{"formula": "BaAgGa2Sn", "sg": "Imm2", "xc": "DFT-r2SCAN", "ε2^inter(0.5 eV)": 74, "ε2^inter(0.75 eV)": 39, "ε2^inter(1 eV)": 27, "ε2^inter(1.25 eV)": 17, "ε2^inter(1.5 eV)": 20, "ε2^inter(2 eV)": 16}
{"formula": "monoclinic Ca2 Na3 O6 Pa1", "sg": "C2/m, monoclinic", "xc": "DFT-r2SCAN", "shortest Pa–O bond length [angstrom]": 2.18, "shortest Ca–O bond length [angstrom]": 2.36, "shortest Na–O bond length [angstrom]": 2.46}